{"compound": "BaAlGeH", "space_group": "P3m1, trigonal", "method": "r2SCAN meta-GGA", "remark": "signs depend on the cell's orientation", "electrons' part of the Pockels coefficient (r33) [pm/V]": -10.3, "electrons' part of the Pockels coefficient (r51) [pm/V]": -1.61, "electrons' part of the Pockels coefficient (r22) [pm/V]": -0.38, "electrons' part of the Pockels coefficient (r13) [pm/V]": -1.25}
{"compound": "cervantite (SbO2)", "method": "r2SCAN meta-GGA", "remark": "signs depend on the cell's orientation", "electrons' part of the Pockels coefficient (r51) [pm/V]": -0.25, "electrons' part of the Pockels coefficient (r23) [pm/V]": 0.02, "electrons' part of the Pockels coefficient (r33) [pm/V]": -0.09, "electrons' part of the Pockels coefficient (r42) [pm/V]": 0.02, "electrons' part of the Pockels coefficient (r13) [pm/V]": -0.25}